Calculated properties

* SrPdAs [P6<sub>3</sub>/mmc]: r²SCAN density 6.28 g/cm³, E<sub>compound</sub> − E<sub>competing</sub> phases -47 meV per atom, energy of cohesion 4.00 eV atom⁻¹, density of states at the Fermi energy 0.61 per eV per atom
* PaH2 [Fm-3m], no spin: r²SCAN density 10.58 g/cm³, energy of cohesion 3.87 eV atom⁻¹, density of states at the Fermi energy 2.478 per eV per atom
* KGe<sub>2</sub>As<sub>2</sub> [R-3m]: r2SCAN+rVV10 density 4.33 g/cm³, E<sub>compound</sub> − E<sub>competing</sub> phases 124 meV per atom, energy of cohesion 3.24 eV atom⁻¹, density of states at the Fermi energy 0.19 per eV per atom
* LuAlF6 [C2/m]: r²SCAN density 4.49 g/cm³, E<sub>compound</sub> − E<sub>competing</sub> phases 29 meV per atom, energy of cohesion 5.75 eV atom⁻¹
* Li2ZnSi [F-43m]: r²SCAN density 3.29 g/cm³, energy of cohesion 2.61 eV atom⁻¹
* BaRu<sub>2</sub>P<sub>2</sub> [I4/mmm]: optB86b-vdW density 6.80 g/cm³, E<sub>compound</sub> − E<sub>competing</sub> phases -215 meV per atom, density of states at the Fermi energy 0.33 per eV per atom
* tetragonal SmPt3B [P4mm]: r²SCAN density 15.35 g/cm³, E<sub>compound</sub> − E<sub>competing</sub> phases -39 meV per atom, density of states at the Fermi energy 0.13 per eV per atom
* HfCuSi<sub>2</sub> [P4/nmm]: r2SCAN+rVV10 density 8.28 g/cm³, E<sub>compound</sub> − E<sub>competing</sub> phases 7 meV per atom, energy of cohesion 5.61 eV atom⁻¹, density of states at the Fermi energy 0.34 per eV per atom
* BiS2 [C2/m]: r2SCAN+D4 density 6.24 g/cm³, E<sub>compound</sub> − E<sub>competing</sub> phases 13 meV per atom
* ThTeSe [Pnma]: r2SCAN+rVV10 density 8.66 g/cm³, E<sub>compound</sub> − E<sub>competing</sub> phases -86 meV per atom, energy of cohesion 5.67 eV atom⁻¹
* HBO<sub>2</sub> [Cc]: r2SCAN+rVV10 density 2.70 g/cm³, E<sub>compound</sub> − E<sub>competing</sub> phases 47 meV per atom, energy of cohesion 5.57 eV atom⁻¹ [observed: HBO2 (cubic, P-43n): density 2.486 g/cm³ (298 K)]
* B2 ScRh [Pm-3m]: r²SCAN density 7.40 g/cm³, density of states at the Fermi energy 0.27 per eV per atom
* LaAu<sub>2</sub>ThN<sub>2</sub> [P4mm]: r²SCAN density 10.15 g/cm³, E<sub>compound</sub> − E<sub>competing</sub> phases 44 meV per atom, energy of cohesion 5.59 eV atom⁻¹, density of states at the Fermi energy 0.24 per eV per atom
* Y<sub>3</sub>Ni<sub>2</sub>Ru<sub>4</sub>Sn<sub>5</sub> [Immm]: r²SCAN density 8.42 g/cm³, E<sub>compound</sub> − E<sub>competing</sub> phases 74 meV per atom, energy of cohesion 4.93 eV atom⁻¹, density of states at the Fermi energy 0.73 per eV per atom
* TaBO4 [I41/amd]: r2SCAN+rVV10 density 8.05 g/cm³, E<sub>compound</sub> − E<sub>competing</sub> phases -89 meV per atom, energy of cohesion 7.33 eV atom⁻¹ [observed: density 7.86 g/cm³ (behierite)]
* Na2HgF4 [Fd-3m]: r²SCAN density 5.12 g/cm³, energy of cohesion 3.21 eV atom⁻¹
* As2Se3 [R-3m]: vdW-DF3-opt2 density 5.58 g/cm³, E<sub>compound</sub> − E<sub>competing</sub> phases -31 meV per atom [observed: As2Se3 (amorphous): density 4.6 g/cm³]
* PtAu [P4/mmm]: r²SCAN density 19.93 g/cm³, E<sub>compound</sub> − E<sub>competing</sub> phases 77 meV per atom, energy of cohesion 4.48 eV atom⁻¹, density of states at the Fermi energy 0.68 per eV per atom
* Rb2Au3GeAs [R3m]: r2SCAN+rVV10 density 7.46 g/cm³, E<sub>compound</sub> − E<sub>competing</sub> phases 86 meV per atom, energy of cohesion 3.19 eV atom⁻¹, density of states at the Fermi energy 0.07 per eV per atom
* K<sub>2</sub>NbSbO<sub>6</sub> [R-3m]: r²SCAN density 5.13 g/cm³, energy of cohesion 5.03 eV atom⁻¹
* Ag2PdI6 [C2/m]: r2SCAN+rVV10 density 5.97 g/cm³, E<sub>compound</sub> − E<sub>competing</sub> phases 64 meV per atom, energy of cohesion 2.29 eV atom⁻¹
* Cu3InSe4 [P-4m2]: GGA-PBEsol density 5.91 g/cm³, density of states at the Fermi energy 0.49 per eV per atom
* LiCu2Si [Fm-3m]: GGA-PBE density 5.63 g/cm³, E<sub>compound</sub> − E<sub>competing</sub> phases -48 meV per atom, energy of cohesion 3.53 eV atom⁻¹, density of states at the Fermi energy 0.23 per eV per atom
* NiGeSe [P2<sub>1</sub>/c]: r²SCAN density 6.98 g/cm³, E<sub>compound</sub> − E<sub>competing</sub> phases -22 meV per atom, energy of cohesion 4.01 eV atom⁻¹, density of states at the Fermi energy 0.13 per eV per atom